monoclinic InB3As4 [Cm, monoclinic] by MACE-MPA-0 (machine-learned potential) (remark: without LO-TO splitting) => highest zone-center phonon frequency 437 cm⁻¹
TiMnCoSn [F-43m] by r2SCAN => lattice constant a 6.023 Å, density 8.525 g/cm³, mean distance to the nearest neighbour 2.608 Å
CaCu2Si [P63/mmc] by PBEsol => volume 17 Å³ per atom
Ag2CdGeSeS3 [Cm] by r2SCAN => volume 24 Å³ per atom